Computed values

r²SCAN predicts that a neutral vacancy on the O sublattice (on the site with bonds of Ga 1.83, Ga 1.94, Ga 1.94 Å) in β-gallium oxide (q = 0) (remark: this method missed its lab check) has a defect formation energy (DFE) w.r.t. one half of a free O₂ molecule of 4.88 eV.

r2SCAN+rVV10 predicts that the (10-11) face of Bi₃Th₅ (P6₃/mcm) (top layer Bi, then Th) has a work function Φ of 3.4 eV.